Q: What does r2SCAN meta-GGA give for DyH2 in Fm-3m?
A: The DOS(E_F) is 0.21 per eV per atom.

Task: estimate the r2SCAN meta-GGA result for tetragonal niobium silicide (Nb5Si3) in I4/mcm.
Answer: DOS(E_F) 0.37 per eV per atom